Computed values

| compound | symmetry | method | bare conduction-electron plasma energy E_p [eV] | lowest bare plasma energy over all polarisations [eV] | first (lowest) plasmon energy [eV] | −Re(ε)/Im(ε) at a wavelength of 633 nm | solar absorptivity of the opaque material [%] | T_lum (film thickness 10 nm) [%] |
|---|---|---|---|---|---|---|---|---|
| Mg₃Ni₉GeC₂ | P3̄m1, #164 | r2SCAN meta-GGA | 2.74 | 2.60 | 16.43 | 0.48 | 40 | 35 |
| YbCu₂ | Imma, #74 | r2SCAN meta-GGA | 3.92 | 3.66 | 7.24 | 0.51 | 33 | 28 |